DFT results

1. B1 CaTe(110) slab, 8.9 Å film: PBEsol surface energy σ 0.66 J/m^2
2. CoNiGeSi (space group P21/m), (001) surface, 17.8 Å film: PET-OMat-S (machine-learned potential) surface energy σ 1.41 J/m^2
3. 6H-ZnS(10-10) slab (space group #186), 11.1 Å film: r2SCAN surface energy σ 0.90 J/m^2
4. AuPt (space group P4/mmm), (110) surface, 7.9 Å film: SevenNet-l3i5 (machine-learned potential) surface energy σ 1.27 J/m^2
5. TiCrN2(110) slab (space group #123), 8.3 Å film: LDA (remark: doubtful: it includes the strain energy of another functional's geometry) surface energy σ 1.64 J/m^2
6. InGaSb2 (space group P3m1), (11-20) surface, 11.1 Å film: PBEsol surface energy σ 0.40 J/m^2
7. HfCoNiSi2 (space group I-4m2), (100) surface, 5.5 Å film: PBE (remark: doubtful: it includes the strain energy of another functional's geometry) surface energy σ 2.48 J/m^2
8. Cs2SiF6(110) slab (space group #225), 9.4 Å film: MS2 (remark: doubtful: it includes the strain energy of another functional's geometry) surface energy σ 0.17 J/m^2
9. WC-type NbN(11-20) slab, 5.8 Å film: r²SCAN+rVV10 surface energy σ 3.46 J/m^2
10. Ga5P4As (space group Imm2), (100) surface, 3.9 Å film: PBE surface energy σ 0.54 J/m^2
11. AgInTe2(11-20) slab (space group #160), 7.0 Å film: PBE surface energy σ 0.20 J/m^2
12. Sc3In2N5 (space group I4/mmm), (110) surface, 6.8 Å film: PET-MAD-S 1.6 (machine-learned potential) surface energy σ 1.18 J/m^2
13. C49 TiSi2 (space group Cmcm), (001) surface, 10.6 Å film: revPBE (remark: doubtful: it includes the strain energy of another functional's geometry) surface energy σ 1.46 J/m^2
14. altaite (PbTe), (001) facet, 12.9 Å film: r2SCAN (remark: doubtful: it includes the strain energy of another functional's geometry) surface energy σ 0.20 J/m^2
15. MgCdZnO3(100) slab (space group #11), 16.4 Å film: r2SCAN surface energy σ 2.02 J/m^2
16. ZrTiN2(010) slab (space group #59), 4.5 Å film: PBEsol (remark: doubtful: it includes the strain energy of another functional's geometry) surface energy σ 1.59 J/m^2
17. TiPtSi2(100) slab (space group #31), 5.4 Å film: LDA (remark: doubtful: it includes the strain energy of another functional's geometry) surface energy σ 2.06 J/m^2
18. Au5CuSn6 (space group P-3m1), (10-10) surface, 11.2 Å film: vdW-DF-C09 (remark: doubtful: it includes the strain energy of another functional's geometry) surface energy σ 1.06 J/m^2
19. hexagonal GeO2(0001) slab, 9.5 Å film: PBE (remark: doubtful: it includes the strain energy of another functional's geometry) surface energy σ 0.72 J/m^2
20. Rb4HCl3 (space group P4/mmm), (110) surface, 9.7 Å film: PBE+D3(BJ) (remark: doubtful: it includes the strain energy of another functional's geometry) surface energy σ 0.18 J/m^2
21. TiW(010) slab (space group #65), 11.3 Å film: MACE-MPA-0 (machine-learned potential) surface energy σ 2.22 J/m^2
22. La2NiSi3(11-20) slab (space group #187), 6.0 Å film: SevenNet-l3i5 (machine-learned potential) surface energy σ 0.96 J/m^2
23. TiNbO4(100) slab (space group #119), 7.9 Å film: PET-OMat-S (machine-learned potential) surface energy σ 0.60 J/m^2
24. LiPN2 (space group I-42d), (110) surface, 9.7 Å film: PBE surface energy σ 1.84 J/m^2
25. CoNi3(100) slab (space group #139), 3.5 Å film: PBEsol surface energy σ 2.65 J/m^2
26. Ni2TlSe2(101) slab (space group #139), 3.7 Å film: r2SCAN (remark: doubtful: it includes the strain energy of another functional's geometry) surface energy σ 0.42 J/m^2
27. Zr2N (space group P42/mnm), (001) surface, 8.2 Å film: PBEsol surface energy σ 2.47 J/m^2
28. D019 Mg3Cd(10-11) slab, 11.0 Å film: LDA (remark: doubtful: it includes the strain energy of another functional's geometry) surface energy σ 0.90 J/m^2
29. NbWO4 (space group Cmmm), (100) surface, 7.0 Å film: LDA (remark: doubtful: it includes the strain energy of another functional's geometry) surface energy σ 1.84 J/m^2
30. Ga2Al3Sb5(11-20) slab (space group #160), 6.6 Å film: SevenNet-0 (machine-learned potential) surface energy σ 0.40 J/m^2
31. GaAl4As5 (space group I-4), (100) surface, 4.5 Å film: PBEsol surface energy σ 1.30 J/m^2
32. GaCl2(001) slab (space group #52), 14.2 Å film: PBE (remark: doubtful: it includes the strain energy of another functional's geometry) surface energy σ 0.02 J/m^2